- double perovskite Ca2LuSbO6: r2SCAN meta-GGA bulk modulus B0 155 GPa
- Zr4AlC3 in No. 194: r2SCAN meta-GGA bulk modulus B0 163 GPa
- Ca2Ta3C5 in No. 10: r2SCAN meta-GGA bulk modulus B0 168 GPa
- HgGa2SnP4 in I-4: r2SCAN+rVV10 bulk modulus B0 80 GPa
- SiBCP in R3m: r2SCAN+rVV10 bulk modulus B0 193 GPa
- ThPdSiO in No. 129: DFT (PBEsol) bulk modulus B0 146 GPa
- CdSc2SeS3 in R-3m: r2SCAN+rVV10 bulk modulus B0 76 GPa
- Ir2Si in P-3m1: r2SCAN+rVV10 bulk modulus B0 295 GPa